Si→Rh substitution (Si in place of Rh) at the Σ3 (111)[11̄0] symmetric tilt GB in CsCl-structure RhAl, one solute atom per 0.61 nm² | r2SCAN (remark: not checked against measurements; the solute relaxes over 1 Å off that site) | ΔE_seg for the lowest-energy segregation site, bulk RhAl substitutional reference (negative = attractive) -2.27 eV